Simulation summary

hydroxylated monoclinic HfO2(001), with 7.6 bridging OH per nm², then modified (added HCl: 0.9 per nm²), recoil ejection of Cl from the surface, PKA: outermost Cl with 1 Cl–Hf bond to the surface, E_PKA = 6.365 eV, direction: outward normal, cell: 1.06 nm², temperature: 0 K, one trajectory by r²SCAN molecular dynamics -> ΔE_pot at 8.8 fs 0.47 eV, ΔE_pot at 17.8 fs 1.18 eV, ΔE_pot at 28.3 fs 1.88 eV, ΔE_pot at 38.8 fs 2.43 eV, ΔE_pot at 50.8 fs 2.92 eV
hydroxylated α-Al2O3(0001), with 15.3 bridging OH per nm², then modified (added HF: 0.7 per nm²), recoil ejection of F from the surface, single trajectory, F bonded to 2 Al atoms of the slab and 3.22 Å lower than the highest atom, given 9.583 eV of kinetic energy along the outward normal, 1.37 nm² supercell, T = 0 K by r²SCAN molecular dynamics -> ΔE_pot at 5.55 fs 0.91 eV, ΔE_pot at 11.52 fs 2.20 eV, ΔE_pot at 16.9 fs 2.99 eV, ΔE_pot at 23.86 fs 3.78 eV, ΔE_pot at 30.07 fs 4.28 eV, ΔE_pot at 37.98 fs 4.73 eV